Computed values

We ran scalar-relativistic CCSD(T) on the isolated neutral He–Ne diatomic system (zero of energy at infinitely separated atoms, lowest electronic state obtained) (remark: the same calculation in r2SCAN missed its lab check on noble gases' repulsion below 80 eV) and found that its interaction energy (1.2 Å apart) is 4.497 eV, its interaction energy (1.3 Å apart) is 2.927 eV, its interaction energy (1.4 Å apart) is 1.896 eV, its interaction energy (1.5 Å apart) is 1.222 eV, its interaction energy (1.6 Å apart) is 0.784 eV and its interaction energy (1.8 Å apart) is 0.317 eV.